Calculated properties

* Mn4Ir3RhSi4 in Pm, -1.6% uniaxial strain along [010]: PBE calculated E_g 0.0 eV